DFT results

1. (11-20) hexagonal La2O3 surface (P-3m1, No. 164), 9.8 Å film: DFT-PBEsol average distance from each atom to its closest neighbor 2.321 Å, film thickness (nucleus to nucleus) 7.931 Å, shortest interatomic contact 2.227 Å
2. zircon-type YVO4: DFT (LDA) formation energy from the elements -3.33 eV per atom
3. cubic RhPt3 (Pm-3m, No. 221): DFT-PBEsol D_calc 19.52 g/cm^3, average distance from each atom to its closest neighbor 2.745 Å, lattice parameter a 3.883 Å, average bond length from Pt to its 12 closest atoms 2.745 Å, average bond length from Rh to its 12 closest atoms 2.745 Å
4. cubic Pt3Hg (Pm-3m, No. 221), Ga-for-Hg substitution, 1 in 8: DFT (r2SCAN) lattice parameter a 4.024 Å, avg. dopant–NN distance (12 neighbors) 2.779 Å, change in average atomic volume -1.049 %
5. Al5PAs4 (Imm2), (100) surface, 6.0 Å film: RPBE electron affinity χ 4.83 eV
6. (110) zincblende AlP surface, 5.8 Å film: DFT (LDA) theoretical direct band gap 0.464 eV [expt.: bulk AlP (F-43m): smallest direct gap 3.6 eV (298 K, at zone centre)]
7. (10-10) rhombohedral PtAu surface (R-3m, No. 166), 6.5 Å film: DFT (LDA) theoretical band gap Eg 0.00 eV [expt.: bulk Au0.5Pt0.5 (alloy): band gap 0 eV (metallic, no gap)]
8. trigonal MgZn4CdO6 (P3m1, No. 156): DFT-PBE D_calc 5.265 g/cm^3, average distance from each atom to its closest neighbor 2.009 Å, lattice parameter a 3.329 Å, cell parameter along the c axis 16.24 Å, average bond length from Zn to its 4 closest atoms 2.013 Å, average bond length from Cd to its 4 closest atoms 2.181 Å